Formula  Space group  Case  Method  Remark  Result
bixbyite In₂O₃  No. 206  Li_In defect, charge 0, C2 symmetry, atom: the defect's Li, with 6 O as neighbours  r2SCAN  -  Einstein frequency along the stiffest axis (all other atoms fixed) 387 1/cm; Einstein-oscillator wavenumber ν̃_E for one atom vibrating along its second-stiffest axis in an otherwise rigid lattice 335 1/cm; lowest vibrational wavenumber from the single-atom partial Hessian (all other atoms frozen) 239 1/cm
CH₃N(CH₂)CH₃ adsorbed on η2-CuAl(001) terminated by Al and Cu (axes b < c < a)  -  -  rev-vdW-DF2  this method missed its lab check  formation energy relative to CH₄(g), NH₃(g) and H₂(g) 1.54 eV
GaN(10-10), with one NH2 on each top Ga and one H on each top N  -  band of the bend of NH bonded to three Ga (the lower in wavenumber of 2 such; one mode per cell) at the reacting site before the step N-H* + SiMe3(NMe2) → N-SiMe3* + HNMe2, 1.0 nm² cell  rev-vdW-DF2  -  harmonic vibrational frequency 983 1/cm
Hf  No. 194  Cr_Hf defect  r2SCAN  -  local magnetic moment on Cr 3.58 μB; Ω_rel -5.9 Å3; d_min(Cr-Hf) 3.09 angstrom
Re  No. 194  freestanding 0.63 nm (10-11) film, 6 atomic layers, both faces Re-terminated and cut 0.35 Å above the next layer, 300 K, current along [11-2-3]  r2SCAN  not checked against measurements  ballistic conductance per unit width G/W 6.90 G₀/nm; ballistic conductance per unit area 0.846 ×10¹⁵ S/m²; conductance per unit cross section relative to bulk in the ballistic limit 0.606; electrical conductivity normalized to the bulk value for the same constant relaxation time 0.254
zincblende GaP  -  Gaᵢ defect, net spin 1 μB at charge 0 and 0 μB at charge -1  DD-r2SCAN  one charge is never the lowest (negative U); such values missed their lab check  photon energy of vertical emission on electron capture at charge 0, if radiative 0.35 eV; optical ionization energy (vertical) for electron detrapping from charge -1 0.90 eV; vertical photoluminescence energy for hole capture at charge -1 1.45 eV; E_opt (vertical), hole photoionization to the valence band from charge 0 2.00 eV
amorphous Ga-Zn oxide (Ga:Zn = 2:1)  -  Zn atom (bonded to 4 O; 3.28 Å from the defect) at an O vacancy holding two H (charge +2; as one H on metal and a hydroxyl; the missing O was bonded to 2 Ga and 2 Zn; nearest metals Ga at 1.9 Å, Zn at 1.9 Å, Ga at 2.4 Å, Zn at 2.5 Å and Zn at 3.3 Å)  HSE06 on r2SCAN geometries  such values missed their lab check; a learned potential made the glass; the sign means little, as η is near 1  ⁶⁷Zn quadrupolar coupling constant C_Q -17.0 MHz
cubic Y2O3  Ia-3  Ge on Y's site next to Zr on Y's site, charge 0, on the Y site with 6 O at 2.28 Å and the Y site with 6 O at 2.25 to 2.33 Å  r2SCAN  -  net atomic charge from Bader analysis for one Y atom 4.5 Å from the center of the defect 2.20 e; net atomic charge from Bader analysis for one Y atom 4.6 Å from the center of the defect 2.19 e; net atomic charge from Bader analysis for one Y atom 5.2 Å from the center of the defect 2.20 e
4H-SiC(0001) with a monolayer of H (one on each outermost Si atom)  -  etch step (*C)SiF3 + HF(g) → *CH + SiF4(g) (HF breaking the last Si-C back bond; once the site has reacted with 2 HF), 0.98 nm² cell  r2SCAN+rVV10  this method missed its lab check on barriers; a higher saddle may lie on the way; on the hexagonally stacked one of this polytype's two terraces; other bonds change too; the saddle covers only a later part of the step  E_act (adsorbed reactants → TS) 1.41 eV; barrier height relative to the separated reactants 1.18 eV
hydroxylated (-111) surface of monoclinic HfO₂ with 2.3 terminal OH/nm² and 2.3 bridging OH/nm²  -  band of the symmetric W-F stretch of F bonded to W (one mode per cell) at the reacting site after the step O-H* + WF6 → O-WF5* + HF, 1.3 nm² cell  r2SCAN+rVV10  not checked against measurements; other bonds also changed, which the equation doesn't show; the product may have lower forms  infrared band strength per cell for out-of-plane polarisation 23 km/mol
diffusion of Ag along the fcc Rh Σ5 (310)[001] symmetric tilt GB  -  -  r2SCAN  this method missed its lab check  E_segr vs the solute in its ground-state site in bulk Rh (<0 = bound) -0.75 eV
α-Al₂O₃  No. 167  (V_Al–Hf_Al) defect complex, charge -1, spin 1/2, about C1 symmetry, nucleus: O with 4 Al at 1.86 to 2.02 Å, 2.5 Å from the atom with the most spin  DD-PBE0 on HSE06 geometries  the sign means little, as η is near 1  ¹⁷O CQ 1.13 MHz
a-InGaO (In:Ga = 3:1)  -  In atom (bonded to 5 O at 2.10 to 2.24 Å), defect-free, quenched sample 7  HSE06 on r2SCAN geometries  such values missed their lab check, which had only other elements; a learned potential made the glass; the sign means little, as η is near 1  nuclear quadrupole interaction constant C_Q(¹¹⁵In) -254 MHz
In interstitial in a-LaAlO₃  -  charge +3, mean over cells' lowest sites  r2SCAN  this method missed its lab check; a learned potential made the glass  d_min(In–X), X = any neighbouring atom 2.06 angstrom
a-InZnO (In:Zn = 1:5)  -  Zn atom (bonded to 4 O; 3.73 Å from the defect) at an O vacancy holding two H (charge +2; as one H on metal and a hydroxyl; the missing O was bonded to 2 In and 2 Zn; nearest metals Zn at 1.9 Å, Zn at 1.9 Å, In at 2.6 Å, In at 2.9 Å and Zn at 3.3 Å)  r2SCAN  such values missed their lab check; a learned potential made the glass  ⁶⁷Zn quadrupolar coupling constant C_Q 37.2 MHz; electric field gradient asymmetry parameter 0.41
rutile O₂Sn  -  Os_Sn defect, net spin 1 μB at charge +3 and 0 μB at charge +2  r2SCAN  one charge would lose its carrier to a band; such values missed their lab check  emission linewidth at 0 K for electron capture by the +3 charge state 0.43 eV